DFT results

(101) facet of SiO₂ in the α-cristobalite phase capped with 4.9 Cl per nm², surface Cl atom (bonded to Al of the adsorbate; 1.4 Å above the adsorbate-free surface's top heavy atom) beside reacted AlMe3 (split into C2H6AlCl (with Cl from the slab, with no bond to the surface) and CH3 (on Si)), θ = 0.61 nm⁻² / r2SCAN on r2SCAN+rVV10 geometries (remark: other products may be lower) / net Bader charge of the chlorine atom in the ground state -0.83 e / Cl Bader charge (core-hole state, incl. hole charge) 0.01 e